Calculated properties

Crystal	Case	Method	Remark	Mean ICOHP of the intact back bonds to Ga before the modification (surface O bonded to 1 H of the added atoms) [eV]	Mean ICOHP of the intact back bonds to Ga after the modification (surface O bonded to 1 H of the added atoms) [eV]
rearranged bare β-Ga₂O₃(010) after HCl adsorption to a coverage of 0.7 nm⁻²	periodic surface cell, 1.37 nm² in area	r2SCAN+rVV10	a rebuilt layer, which a real surface needn't reach; from a provisional projection	-5.86	-5.38